First-principles data

At the PET-OMAD-S (machine-learned potential) level, a neutral Cu interstitial in RuCu3Al6 (P3m1) (40-atom cell, from the pure elements) shows a defect formation energy of -0.4 eV.

At the DFT (r2SCAN) level, a neutral tin-on-copper antisite defect (next to 10 Cu and 2 Sn) in Cu8Sn (I4/mmm, tetragonal) (27-atom cell, Cu-rich) (remark: doubtful) shows a defect formation energy of 1.0 eV.